First-principles data

CrCo5Pt6 in Immm by DFT (r2SCAN) → calculated band gap 0.00 eV
perovskite YbNiO3 in P2_1/c by hybrid DFT (HSE06) → calculated band gap 1.09 eV
C4H24B2MgN4 in P21212 by r²SCAN+rVV10 → mean Bader basin volume (N) 14.1 Å³, mean Bader basin volume (H) 6.8 Å³, mean Bader basin volume (Mg) 5.2 Å³, mean Bader basin volume (B) 3.8 Å³, mean Bader basin volume (C) 7.7 Å³
RaMg2RuH8 in P4_2/mmc by r²SCAN+SOC → valence spin splitting 0.00 meV, valence spin splitting coefficient α 0.00 eV Å, conduction spin splitting 0.00 meV, conduction spin splitting coefficient α 0.00 eV Å